Calculated properties

low-density a-InGaZnO₄ model with ρ = 4.75 g·cm⁻³, O atom (neighbours Zn at 1.85 Å (which has 3 O), Zn at 1.91 Å (4 O), In at 2.17 Å (5 O); 2.7 Å from the defect) with the most spin in its sphere at interstitial H (charge 0; as H on metal; nearest metals Zn at 1.7 Å, Ga at 2.0 Å, Zn at 3.3 Å, Zn at 3.7 Å and In at 3.7 Å); r²SCAN (remark: a learned potential made the glass; the structure isn't a minimum in HSE06; this form is never the stable one in HSE06); oxygen-17 isotropic hyperfine coupling (HFC) -37.0 MHz; smallest-magnitude ¹⁷O A-tensor principal component 5.0 MHz; ¹⁷O hyperfine tensor eigenvalue of second-largest magnitude 5.0 MHz; principal ¹⁷O HFCC (largest in magnitude) -120 MHz